Crystal  Theory  Shortest bond from adsorbate Ru to surface Al [Å]  Shortest bond from adsorbate Ru to surface Ru [Å]  Shortest bond from adsorbate F to surface Al [Å]  Ru-F bond length within the adsorbate [Å]
RuF4(ads) on RuAl(100) with Al termination  rev-vdW-DF2  2.73  3.03  1.79  2.11